MgMnPt2 (space group Pmmm), +0.75% uniaxial strain along [110] by OFR2 → net magnetic moment μ 0.0 μ_B/atom
Al1 Co2 Cu1 Pt2 (space group P4mm) by r2SCAN → crystal density 12.79 g/cm3, avg. NN distance r_NN 2.553 Å, lattice parameter along the a axis 2.743 Å, lattice parameter c 10.33 Å, mean bond length between the Cu site and its 12 nearest neighbours 2.648 Å
In2PBi (space group R3m) by PET-MAD-S 1.6 (machine-learned potential) → ΔE_f -0.1 eV atom⁻¹
Mg2 S3 Se1 Sr2 (space group Pmm2) by r2SCAN → calculated VBM–CBM gap 2.6 eV
Cu1 Ir1 (space group P4/nmm), using the AgCu cell parameters by r2SCAN → avg. NN distance r_NN 2.655 Å, mean bond length between the Ir site and its 13 nearest neighbours 2.805 Å
Al2 Au1 Nb1 (space group P4/mmm), -1% (100) biaxial strain by r2SCAN+SOC → cell volume per atom 16 Å^3/atom
Be3 S4 Te2 Zn3 (space group P3m1) by HSE06 (remark: doubtful: it includes the strain energy of another functional's geometry) → ΔE_f -0.8 eV atom⁻¹
Cd1 Cu2 S2 Se2 Ti1 (space group Fmm2) by HSE06 → calculated E_g^dir 1.731 eV